DFT results

one N2 molecule on free-standing graphene with a six-atom hole (one ring) whose 6 rim atoms each carry one H
functional: transition-state theory on RPBE-D3(0) on r2SCAN+rVV10 geometries
remark: not checked against measurements; rough, by a factor of ten or more; no tunnelling
common logarithm of the passage rate in s⁻¹ through one opening from gas at 1 bar and 25 °C: -24.5
common logarithm of the passage rate in s⁻¹ through one opening from gas at 1 bar and 400 °C: -7.9

isolated HCl molecule on a freestanding monolayer of hexagonal BN with a four-atom nanopore (one nitrogen atom and its three neighbors missing) whose 6 rim atoms are replaced by oxygen
functional: transition-state theory on HSE06-D3(BJ) on r2SCAN+rVV10 geometries
remark: not checked against measurements; rough, by a factor of ten or more; no tunnelling
common logarithm of the passage rate in s⁻¹ through one opening from gas at 1 bar and 25 °C: -24.8
common logarithm of the passage rate in s⁻¹ through one opening from gas at 1 bar and 400 °C: -8.2

H2S (one molecule) on hexagonal bilayer SiO2 (free-standing, no defects)
functional: transition-state theory on HSE06-D3(BJ) on r2SCAN+rVV10 geometries
remark: not checked against measurements; rough, by a factor of ten or more; no tunnelling
common logarithm of the passage rate in s⁻¹ through one opening from gas at 1 bar and 25 °C: -31.6
common logarithm of the passage rate in s⁻¹ through one opening from gas at 1 bar and 400 °C: -11.7

one Ar atom on free-standing graphene with a divacancy whose 4 rim atoms are replaced by O
functional: transition-state theory on r2SCAN+rVV10
remark: not checked against measurements; rough, by a factor of ten or more; no tunnelling
common logarithm of the passage rate in s⁻¹ through one opening from gas at 1 bar and 25 °C: -91.6
log₁₀ of the preexponential factor A in s⁻¹ for crossing the membrane, per opening, from gas at 25 °C and 1 bar: 5.3
common logarithm of the passage rate in s⁻¹ through one opening from gas at 1 bar and 400 °C: -37.4
log₁₀ of the preexponential factor A in s⁻¹ for crossing the membrane, per opening, from gas at 400 °C and 1 bar: 5.5